Calculated properties

- Mg3ZrTi2Pd6 (Immm): r²SCAN average distance d_avg from Ti to the 8 nearest atoms 2.732 angstrom
- HfTiNi₂Si₈ (P2/m, No. 10): r²SCAN average distance d_avg from Ti to the 8 nearest atoms 2.676 angstrom, average distance d_avg from Hf to the 8 nearest atoms 2.708 angstrom